AuCuSc2 (P4/mmm, no. 123) was studied in AM05 (remark: doubtful: the cell and its end members may not have kept one structure), where its formation energy referenced to the Pm-3m phases of ScAu and ScCu equals 6.381 meV per atom.